Calculated properties

r2SCAN+rVV10 with HSE06 band edges gives the hexagonal BN (0001)/monoclinic Ta<sub>2</sub>O<sub>5</sub> (110) heterojunction a valence offset (film less substrate) of -0.296 eV and a conduction offset (film less substrate) of 0.534 eV. r2SCAN+rVV10 with HSE06 band edges predicts that the cubic K<sub>3</sub>OI (100)/tetragonal Ca<sub>4</sub>As<sub>2</sub>O (001) heterojunction has a valence offset (film less substrate) of -1.72 eV and a conduction offset (film less substrate) of -1.22 eV. r2SCAN+rVV10 with HSE06 band edges gives Fd-3m YPt2(111) on P63/mmc K3Sb(0001) (remark: this method failed a lab check: a barrier's change between two metals on one substrate) an electron barrier of -0.323 eV and a hole barrier of 1.19 eV. r2SCAN+rVV10 with HSE06 band edges gives the cubic AlSb (110)/hexagonal MoTe<sub>2</sub> (0001) heterojunction a valence offset (film less substrate) of 0.0102 eV and a conduction offset (film less substrate) of 0.356 eV. r2SCAN+rVV10 predicts that Pm-3m Ti3AlN(111) on R-3c GaF3(0001), fit 2 has a shortest distance across of 1.88 Å and an interface dipole of -2.69 eV. HSE06 + spin-orbit coupling predicts that the In<sub>0.125</sub>Ga<sub>0.875</sub>As<sub>0.625</sub>Sb<sub>0.375</sub>–In<sub>0.25</sub>Al<sub>0.6875</sub>Ga<sub>0.0625</sub>As<sub>0.4375</sub>Sb<sub>0.5625</sub> heterointerface on InP(001) has an electron barrier from the first layer into the second of 0.638 eV, a hole barrier from the first layer into the second of 0.127 eV, a calculated first layer's gap of 0.596 eV and a calculated second layer's gap of 1.36 eV. r2SCAN+rVV10 with HSE06 band edges gives the cubic LiI (100)/cubic ScNiBi (110) heterojunction a valence offset (film less substrate) of -3.98 eV and a conduction offset (film less substrate) of 0.783 eV. r2SCAN+rVV10 gives the monoclinic HfZrO<sub>4</sub> (001) [ferroelectric hafnia (100)]/orthorhombic GeS (001) interface a work of separation of 0.455 J/m², a shortest distance across of 2.63 Å and an interface dipole of 0.612 eV. r2SCAN+rVV10 with HSE06 band edges predicts that the hexagonal CdS (11-20)/cubic Na<sub>2</sub>Te (110) heterojunction has a valence offset (film less substrate) of -0.499 eV and a conduction offset (film less substrate) of -1.03 eV. r²SCAN gives TiO2 (I4/mmm) an energy given off on taking up solid Cu of 0.00 eV per Cu atom and a mass that the first step takes up as Cu of 0.0 %. r2SCAN+rVV10 predicts that the cubic PtIn<sub>2</sub> (111)/hexagonal GaS (0001) interface has a shortest distance across of 3.01 Å and an interface dipole of 0.103 eV. r2SCAN+rVV10 gives Pmmn CuTe(001) on P63mc AlN(10-10) a shortest distance across of 2.94 Å and an interface dipole of -0.390 eV.